Simulation summary

Task: estimate the DFT-HSE06 result for a Te_As center (site 7 of 7) in In5Ga2As7 in No. 1 (1/14 substitution) (remark: doubtful).
Answer: substitution energy 0.71 eV

Q: What does MACE-MPA-0 (machine-learned potential) give for GeSi2N4 in No. 6?
A: The formation energy is -0.81 eV per atom.

Task: estimate the AM05 result for a Pd_Ni center (site 2 of 2) in Co7Ni2Cu in No. 156 (25% Pd doping).
Answer: density of states within about 0.4 eV of the Fermi level 0.964 states/eV per atom, spin polarisation near the Fermi level -62.00 %, net spin moment of the cell 25.36 μB and largest spin moment on one atom 1.716 μB

Task: estimate the DFT-PBEsol result for the (010) surface of Sc3GeTe2 in Fddd (8.5 Å film).
Answer: work function 3.65 eV